Computed values

crystal  symmetry  functional  result
rhombohedral Rb3Dy3TeS8  R-3m, #166  r2SCAN+rVV10  principal component of the electric field gradient at the rubidium site -6.80 ×10²¹ V/m²; Rb-site field-gradient asymmetry parameter 0.35; modulus of the rubidium nuclear quadrupole coupling e²Qq/h 21.9 MHz; frequency of the uppermost Rb NQR line 11.2 MHz; principal component of the electric field gradient at the tellurium site -4.91 ×10²¹ V/m²; Te-site field-gradient asymmetry parameter 0.00
Na2ScPaSe4  P2/m  r²SCAN  principal component of the electric field gradient at the scandium site -0.36 ×10²¹ V/m²; Sc-site field-gradient asymmetry parameter 0.48; modulus of the scandium nuclear quadrupole coupling e²Qq/h 1.90 MHz; frequency of the uppermost Sc NQR line 0.397 MHz
orthorhombic CaIn2GaSn  Cmcm, #63  r²SCAN  principal component of the electric field gradient at the calcium site -0.54 ×10²¹ V/m²; Ca-site field-gradient asymmetry parameter 1; modulus of the calcium nuclear quadrupole coupling e²Qq/h 0.536 MHz; frequency of the uppermost Ca NQR line 0.103 MHz; principal component of the electric field gradient at the indium site 6.32 ×10²¹ V/m²; In-site field-gradient asymmetry parameter 0.11
tetragonal HfZr2Pd9  P4/mmm, #123  r²SCAN  principal component of the electric field gradient at the hafnium site -0.47 ×10²¹ V/m²; Hf-site field-gradient asymmetry parameter 0.00; modulus of the hafnium nuclear quadrupole coupling e²Qq/h 38.6 MHz; frequency of the uppermost Hf NQR line 8.26 MHz; principal component of the electric field gradient at the zirconium site 0.26 ×10²¹ V/m²; Zr-site field-gradient asymmetry parameter 0.00
tetragonal Ti2FeIr2CuIn2  P-4m2, #115  r²SCAN  principal component of the electric field gradient at the copper site 0.07 ×10²¹ V/m²; Cu-site field-gradient asymmetry parameter 0.00; modulus of the copper nuclear quadrupole coupling e²Qq/h 0.389 MHz; frequency of the uppermost Cu NQR line 0.194 MHz; principal component of the electric field gradient at the indium site -2.54 ×10²¹ V/m²; In-site field-gradient asymmetry parameter 0.89
monoclinic Sr6ZnNb2O12  C2/m, #12  r²SCAN  principal component of the electric field gradient at the zinc site -1.23 ×10²¹ V/m²; Zn-site field-gradient asymmetry parameter 0.21; modulus of the zinc nuclear quadrupole coupling e²Qq/h 3.63 MHz; frequency of the uppermost Zn NQR line 1.08 MHz; principal component of the electric field gradient at the niobium site 1.86 ×10²¹ V/m²; Nb-site field-gradient asymmetry parameter 0.25
tetragonal YNb2Co2  I4/mmm, #139  r²SCAN  principal component of the electric field gradient at the yttrium site 2.49 ×10²¹ V/m²; Y-site field-gradient asymmetry parameter 0.00; principal component of the electric field gradient at the niobium site 8.14 ×10²¹ V/m²; Nb-site field-gradient asymmetry parameter 0.00; modulus of the niobium nuclear quadrupole coupling e²Qq/h 63.0 MHz; frequency of the uppermost Nb NQR line 10.5 MHz
orthorhombic Y2Ni2Cu  Immm, #71  r²SCAN  principal component of the electric field gradient at the yttrium site 4.89 ×10²¹ V/m²; Y-site field-gradient asymmetry parameter 0.61; principal component of the electric field gradient at the nickel site 5.69 ×10²¹ V/m²; Ni-site field-gradient asymmetry parameter 0.30; modulus of the nickel nuclear quadrupole coupling e²Qq/h 22.3 MHz; frequency of the uppermost Ni NQR line 11.3 MHz
rhombohedral Cs3Rb3MgCl8  R-3m, #166  r2SCAN+rVV10  principal component of the electric field gradient at the cesium site -9.25 ×10²¹ V/m²; Cs-site field-gradient asymmetry parameter 0.93; modulus of the cesium nuclear quadrupole coupling e²Qq/h 0.767 MHz; frequency of the uppermost Cs NQR line 0.149 MHz; principal component of the electric field gradient at the rubidium site 4.72 ×10²¹ V/m²; Rb-site field-gradient asymmetry parameter 0.49
cubic Ca3Cu4Zn4  I-43m, #217  r²SCAN  principal component of the electric field gradient at the calcium site -4.21 ×10²¹ V/m²; Ca-site field-gradient asymmetry parameter 0.00; modulus of the calcium nuclear quadrupole coupling e²Qq/h 4.15 MHz; frequency of the uppermost Ca NQR line 0.890 MHz; principal component of the electric field gradient at the copper site -1.04 ×10²¹ V/m²; Cu-site field-gradient asymmetry parameter 0.00
rhombohedral CsK2Cu3P2  R-3m, #166  r2SCAN+rVV10  principal component of the electric field gradient at the phosphorus site 0.051 ×10²¹ V/m²; P-site field-gradient asymmetry parameter 0.00
tetragonal MnInAlTe4  I-4, #82  r2SCAN+rVV10  principal component of the electric field gradient at the tellurium site -27.4 ×10²¹ V/m²; Te-site field-gradient asymmetry parameter 0.71